First-principles data

When NaMgNiIO$_{6}$ [P312, trigonal] is calculated with r2SCAN, the electron DOS effective mass is 0.57 mₑ, the effective density of states in the conduction band at room temperature is 1.1e+19 cm^-3, the energy separation to the next conduction band of the same spin is 0.87 eV, the m$_{h}$* is 16 mₑ, the density of states effective mass of holes is 15 mₑ and the effective density of states in the valence band at room temperature is 1.5e+21 cm^-3.
When TlCr3S5 [C2/m] is calculated with r2SCAN, the electron DOS effective mass is 2.9 mₑ, the effective density of states in the conduction band at room temperature is 1.3e+20 cm^-3, the energy separation to the next conduction band of the same spin is 0.17 eV, the energy separation to the opposite-spin conduction band minimum is 0.07 eV, the m$_{h}$* is 1.3 mₑ and the density of states effective mass of holes is 0.85 mₑ.
When vanadium tetrachloride [P$\bar{1}$, triclinic] is calculated with r2SCAN+U+rVV10, the electron DOS effective mass is 4.4 mₑ, the effective density of states in the conduction band at room temperature is 2.3e+20 cm^-3, the energy separation to the next conduction band of the same spin is 0.01 eV, the energy separation to the opposite-spin conduction band minimum is 0.89 eV, the m$_{h}$* is 7.9 mₑ and the density of states effective mass of holes is 4.2 mₑ.
We ran r2SCAN+rVV10 on In$_{2}$AsP [I$\bar{4}$2d, tetragonal] and found that its electron DOS effective mass is 0.046 mₑ, its effective density of states in the conduction band at room temperature is 2.4e+17 cm^-3, its energy distance from the lowest conduction band to the next is 1.17 eV, its m$_{h}$* is 0.46 mₑ, its density of states effective mass of holes is 1.1 mₑ and its effective density of states in the valence band at room temperature is 3e+19 cm^-3.
When silver hexafluoroantimonate(V) [Ia$\bar{3}$, cubic] is calculated with r2SCAN, the electron DOS effective mass is 0.55 mₑ, the effective density of states in the conduction band at room temperature is 1e+19 cm^-3, the energy distance from the lowest conduction band to the next is 2.12 eV, the m$_{h}$* is 11 mₑ, the density of states effective mass of holes is 21 mₑ and the effective density of states in the valence band at room temperature is 2.5e+21 cm^-3.
When FeSbO$_{2}$Cl [P1, triclinic] is calculated with r2SCAN+U+rVV10, the electron DOS effective mass is 4.7 mₑ, the effective density of states in the conduction band at room temperature is 2.6e+20 cm^-3, the energy separation to the next conduction band of the same spin is 0.05 eV, the m$_{h}$* is 4.6 mₑ, the density of states effective mass of holes is 5.5 mₑ and the effective density of states in the valence band at room temperature is 3.3e+20 cm^-3.
We ran r2SCAN+rVV10 on K$_{4}$CeSm$_{3}$S$_{8}$ [R$\bar{3}$m, rhombohedral] and found that its electron DOS effective mass is 0.87 mₑ, its effective density of states in the conduction band at room temperature is 2.1e+19 cm^-3, its energy separation to the next conduction band of the same spin is 0.00 eV, its energy separation to the opposite-spin conduction band minimum is 0.03 eV, its density of states effective mass of holes is 17 mₑ and its effective density of states in the valence band at room temperature is 1.7e+21 cm^-3.
When TlScSb$_{2}$O$_{8}$ [Cmmm, orthorhombic] is calculated with r2SCAN, the electron DOS effective mass is 0.30 mₑ, the effective density of states in the conduction band at room temperature is 4.1e+18 cm^-3, the energy distance from the lowest conduction band to the next is 2.54 eV, the m$_{h}$* is 2.0 mₑ, the density of states effective mass of holes is 2.1 mₑ and the effective density of states in the valence band at room temperature is 7.7e+19 cm^-3.
We ran r2SCAN+rVV10 on LiC$_{3}$O$_{3}$N$_{3}$H$_{3}$Cl [R3m, rhombohedral] and found that its electron DOS effective mass is 7.7 mₑ, its effective density of states in the conduction band at room temperature is 5.4e+20 cm^-3, its energy distance from the lowest conduction band to the next is 0.10 eV, its m$_{h}$* is 6.2 mₑ, its density of states effective mass of holes is 7.5 mₑ and its effective density of states in the valence band at room temperature is 5.2e+20 cm^-3.
When ThNbN$_{3}$ [Cmcm, orthorhombic] is calculated with r2SCAN, the electron DOS effective mass is 0.96 mₑ, the effective density of states in the conduction band at room temperature is 2.3e+19 cm^-3, the energy distance from the lowest conduction band to the next is 0.49 eV, the m$_{h}$* is 0.88 mₑ, the density of states effective mass of holes is 2.3 mₑ and the effective density of states in the valence band at room temperature is 9e+19 cm^-3.
We ran r2SCAN on LiLu(CO$_{3}$)$_{2}$ [R$\bar{3}$, rhombohedral] and found that its electron DOS effective mass is 1.1 mₑ, its effective density of states in the conduction band at room temperature is 2.8e+19 cm^-3, its energy distance from the lowest conduction band to the next is 0.80 eV, its m$_{h}$* is 2.6 mₑ, its density of states effective mass of holes is 8.0 mₑ and its effective density of states in the valence band at room temperature is 5.7e+20 cm^-3.
When C10H13BiCl2O2 [P-1] is calculated with r2SCAN+rVV10, the electron DOS effective mass is 6.9 mₑ, the effective density of states in the conduction band at room temperature is 4.5e+20 cm^-3, the energy distance from the lowest conduction band to the next is 0.15 eV, the m$_{h}$* is 4.3 mₑ, the density of states effective mass of holes is 4.7 mₑ and the effective density of states in the valence band at room temperature is 2.5e+20 cm^-3.
When Na5Cr3F14 [P21/c] is calculated with r2SCAN+U, the electron DOS effective mass is 3.8 mₑ, the effective density of states in the conduction band at room temperature is 1.9e+20 cm^-3, the energy separation to the next conduction band of the same spin is 0.07 eV, the density of states effective mass of holes is 22 mₑ, the effective density of states in the valence band at room temperature is 2.5e+21 cm^-3 and the energy offset ΔE to the next same-spin valence band is 0.02 eV.
When Li2HgGeF8 [C2/m] is calculated with r2SCAN, the electron DOS effective mass is 0.73 mₑ, the effective density of states in the conduction band at room temperature is 1.6e+19 cm^-3, the energy distance from the lowest conduction band to the next is 3.26 eV, the m$_{h}$* is 2.0 mₑ, the density of states effective mass of holes is 5.8 mₑ and the effective density of states in the valence band at room temperature is 3.5e+20 cm^-3.
We ran r2SCAN+rVV10 on Ca$_{2}$SiSe$_{4}$ [Ama2, orthorhombic] and found that its electron DOS effective mass is 0.53 mₑ, its effective density of states in the conduction band at room temperature is 9.8e+18 cm^-3, its energy distance from the lowest conduction band to the next is 0.58 eV, its m$_{h}$* is 1.1 mₑ, its density of states effective mass of holes is 1.2 mₑ and its effective density of states in the valence band at room temperature is 3.4e+19 cm^-3.
When Cs$_{2}$Sc$_{2}$TeSe$_{3}$ [P3m1, trigonal] is calculated with r2SCAN+rVV10, the electron DOS effective mass is 1.6 mₑ, the effective density of states in the conduction band at room temperature is 4.9e+19 cm^-3, the energy distance from the lowest conduction band to the next is 0.17 eV, the m$_{h}$* is 0.56 mₑ, the density of states effective mass of holes is 1.5 mₑ and the effective density of states in the valence band at room temperature is 4.7e+19 cm^-3.
We ran r2SCAN+U on CsNa2Fe3(P2O7)2Cl [C2/c] and found that its electron DOS effective mass is 17 mₑ, its effective density of states in the conduction band at room temperature is 1.8e+21 cm^-3, its energy separation to the next conduction band of the same spin is 0.00 eV, its density of states effective mass of holes is 23 mₑ, its effective density of states in the valence band at room temperature is 2.8e+21 cm^-3 and its energy offset ΔE to the next same-spin valence band is 0.00 eV.
When SrB$_{2}$Cl$_{8}$ [C2/c, monoclinic] is calculated with r2SCAN+rVV10, the electron DOS effective mass is 3.9 mₑ, the effective density of states in the conduction band at room temperature is 1.9e+20 cm^-3, the energy distance from the lowest conduction band to the next is 0.00 eV, the m$_{h}$* is 20 mₑ, the density of states effective mass of holes is 18 mₑ and the effective density of states in the valence band at room temperature is 2e+21 cm^-3.
When RhSbO$_{4}$ [P2$_{1}$/c, monoclinic] is calculated with r2SCAN, the electron DOS effective mass is 2.7 mₑ, the effective density of states in the conduction band at room temperature is 1.1e+20 cm^-3, the energy distance from the lowest conduction band to the next is 0.40 eV, the m$_{h}$* is 3.2 mₑ, the density of states effective mass of holes is 5.7 mₑ and the effective density of states in the valence band at room temperature is 3.4e+20 cm^-3.
We ran r2SCAN on NdGdZn2As2O2 [P4mm] and found that its electron DOS effective mass is 0.34 mₑ, its effective density of states in the conduction band at room temperature is 5e+18 cm^-3, its energy separation to the next conduction band of the same spin is 0.16 eV, its m$_{h}$* is 0.42 mₑ, its density of states effective mass of holes is 2.1 mₑ and its effective density of states in the valence band at room temperature is 7.6e+19 cm^-3.
When K$_{2}$LaNpS$_{4}$ [P2/m, monoclinic] is calculated with r2SCAN+rVV10, the electron DOS effective mass is 1.2 mₑ, the effective density of states in the conduction band at room temperature is 3.3e+19 cm^-3, the energy separation to the next conduction band of the same spin is 0.03 eV, the m$_{h}$* is 6.2 mₑ, the density of states effective mass of holes is 6.0 mₑ and the effective density of states in the valence band at room temperature is 3.7e+20 cm^-3.
We ran r2SCAN on LiCuThSe3 [Cmcm] and found that its electron DOS effective mass is 1.4 mₑ, its effective density of states in the conduction band at room temperature is 4.1e+19 cm^-3, its energy distance from the lowest conduction band to the next is 0.00 eV, its m$_{h}$* is 1.2 mₑ, its density of states effective mass of holes is 2.6 mₑ and its effective density of states in the valence band at room temperature is 1.1e+20 cm^-3.
We ran r2SCAN on YSnF$_{7}$ [P2$_{1}$/c, monoclinic] and found that its electron DOS effective mass is 0.83 mₑ, its effective density of states in the conduction band at room temperature is 1.9e+19 cm^-3, its energy distance from the lowest conduction band to the next is 0.59 eV, its m$_{h}$* is 37 mₑ, its density of states effective mass of holes is 20 mₑ and its effective density of states in the valence band at room temperature is 2.3e+21 cm^-3.
When C$_{24}$H$_{34}$O$_{2}$S$_{2}$ [P$\bar{1}$, triclinic] is calculated with r2SCAN+rVV10, the electron DOS effective mass is 6.7 mₑ, the effective density of states in the conduction band at room temperature is 4.4e+20 cm^-3, the energy distance from the lowest conduction band to the next is 0.29 eV, the m$_{h}$* is 11 mₑ, the density of states effective mass of holes is 7.2 mₑ and the effective density of states in the valence band at room temperature is 4.9e+20 cm^-3.
We ran r2SCAN on TlHg$_{3}$F$_{7}$ [C2/m, monoclinic] and found that its electron DOS effective mass is 3.1 mₑ, its effective density of states in the conduction band at room temperature is 1.4e+20 cm^-3, its energy distance from the lowest conduction band to the next is 1.57 eV, its m$_{h}$* is 2.8 mₑ, its density of states effective mass of holes is 3.0 mₑ and its effective density of states in the valence band at room temperature is 1.3e+20 cm^-3.
We ran r2SCAN on Sm$_{4}$GaSbS$_{9}$ [Aea2, orthorhombic] and found that its electron DOS effective mass is 2.9 mₑ, its effective density of states in the conduction band at room temperature is 1.3e+20 cm^-3, its energy distance from the lowest conduction band to the next is 0.00 eV, its m$_{h}$* is 3.8 mₑ, its density of states effective mass of holes is 5.6 mₑ and its effective density of states in the valence band at room temperature is 3.4e+20 cm^-3.
When Cs$_{3}$SrHg$_{2}$F$_{9}$ [P$\bar{3}$m1, trigonal] is calculated with r2SCAN, the electron DOS effective mass is 0.55 mₑ, the effective density of states in the conduction band at room temperature is 1e+19 cm^-3, the energy distance from the lowest conduction band to the next is 2.34 eV, the m$_{h}$* is 2.1 mₑ, the density of states effective mass of holes is 10 mₑ and the effective density of states in the valence band at room temperature is 8.4e+20 cm^-3.
When SrBiF$_{5}$ [C2/c, monoclinic] is calculated with r2SCAN, the electron DOS effective mass is 3.0 mₑ, the effective density of states in the conduction band at room temperature is 1.3e+20 cm^-3, the energy distance from the lowest conduction band to the next is 0.15 eV, the m$_{h}$* is 2.4 mₑ, the density of states effective mass of holes is 4.3 mₑ and the effective density of states in the valence band at room temperature is 2.3e+20 cm^-3.
When Fr$_{3}$TeF$_{8}$ [I$\bar{4}$2m, tetragonal] is calculated with r2SCAN, the electron DOS effective mass is 5.0 mₑ, the effective density of states in the conduction band at room temperature is 2.8e+20 cm^-3, the energy separation to the next conduction band of the same spin is 3.83 eV, the m$_{h}$* is 10 mₑ, the density of states effective mass of holes is 12 mₑ and the effective density of states in the valence band at room temperature is 1e+21 cm^-3.
We ran r2SCAN+rVV10 on C$_{21}$H$_{15}$NO$_{3}$ [P$\bar{1}$, triclinic] and found that its electron DOS effective mass is 12 mₑ, its effective density of states in the conduction band at room temperature is 1e+21 cm^-3, its energy distance from the lowest conduction band to the next is 0.11 eV, its m$_{h}$* is 7.2 mₑ, its density of states effective mass of holes is 5.2 mₑ and its effective density of states in the valence band at room temperature is 3e+20 cm^-3.
We ran r2SCAN+rVV10 on C$_{9}$H$_{5}$ClN$_{2}$OS [P$\bar{1}$, triclinic] and found that its electron DOS effective mass is 6.5 mₑ, its effective density of states in the conduction band at room temperature is 4.1e+20 cm^-3, its energy distance from the lowest conduction band to the next is 0.03 eV, its m$_{h}$* is 4.7 mₑ, its density of states effective mass of holes is 7.4 mₑ and its effective density of states in the valence band at room temperature is 5.1e+20 cm^-3.
We ran r2SCAN on KLiZrS$_{3}$ [P2$_{1}$/m, monoclinic] and found that its electron DOS effective mass is 2.5 mₑ, its effective density of states in the conduction band at room temperature is 1e+20 cm^-3, its energy distance from the lowest conduction band to the next is 0.25 eV, its m$_{h}$* is 1.2 mₑ, its density of states effective mass of holes is 4.2 mₑ and its effective density of states in the valence band at room temperature is 2.2e+20 cm^-3.